DFT results

non-crystalline HfO₂ with 6.7 surface OH groups per square nanometer, reaction [C3H7O]* + HfCl4 → Cl* + [C3H7O]HfCl3 at a full inhibitor layer of isopropanol (bound by iPrOH + OH* → C3H7O* + H2O; 5.0 per nm²), supercell area 1.19 nm², p_gas = 10 Pa / transition-state theory on optB88-vdW//r²SCAN+rVV10 (remark: not checked against measurements; one patch of a glass that a learned potential made; other bonds change too; with estimated vibrations) / log10 of the rate constant of desorption of the gaseous product in s⁻¹ (250 °C): 11.1
non-crystalline SiO₂ with 4.1 surface OH groups per square nanometer, reaction O-H* + Ru(EtCp)2 → O-Ru(EtCp)* + EtCpH (Ru(EtCp)2 = bis(ethylcyclopentadienyl)ruthenium) at a full inhibitor layer of acetylacetone (enol) (bound by Hacac → C5H7O2* + H*; 0.7 per nm²), supercell area 1.45 nm², p_gas = 10 Pa / transition-state theory on rev-vdW-DF2//r²SCAN+rVV10 (remark: not checked against measurements; one patch of a glass that a learned potential made; the slab has a lower form; with estimated vibrations) / log10 of the rate constant of desorption of the gaseous product in s⁻¹ (250 °C): 1.5 / log10 of the reaction probability per collision (250 °C): -17.8